crystal	symmetry	case	functional	density of states N(E) averaged over approximately E_F ± 0.4 eV [states/eV per atom]	strain energy [meV atom⁻¹]	avg. in-plane stress (+ = tension) [GPa]
Ti2V2CN	C2/m	+1% biaxial strain in the (001) plane, other dimensions held	r²SCAN	0.619	3.839	5.320